Calculated properties

According to r2SCAN+rVV10, the (021) surface of Ba4In2O7 (Cmcm) (ending in half a plane of In over Ba) has an E_surf of 0.90 J m⁻². According to r²SCAN, FeCoP(100) surface (Pnma, no. 62) (outermost layer Fe, subsurface Co) has an E_surf of 1.91 J m⁻². At the r²SCAN level, Sm₅Ir₂(001) surface (C2/c, no. 15) (outermost layer half a plane of Sm, subsurface Sm and SmIr) shows an E_surf of 1.19 J m⁻². At the r²SCAN level, Zr₁₀Ga₆N(101̄1) surface (P3̄1m, no. 162) (outermost layer Zr, subsurface ZrGa) shows an E_surf of 1.87 J m⁻². According to r²SCAN, Ba₃Hf₂TiO₉(101̄2) surface (P3̄m1, no. 164) (outermost layer half a plane of O, subsurface Ba₃Hf₂TiO₃) has an E_surf of 1.53 J m⁻². According to r²SCAN, LaCuMgFeO₆(010) surface (Pc, no. 7) (outermost layer O, subsurface O and La) has an E_surf of 1.22 J m⁻². According to r²SCAN, the (001) surface of BiSc6S4 (Cmcm) (ending in half a plane of Sc over S, Sc, S and Sc) has an E_surf of 1.08 J m⁻². At the r2SCAN+rVV10 level, the (011) surface of BaLaAgSe3 (Cmcm) (ending in Ag over Se) shows an E_surf of 0.60 J m⁻².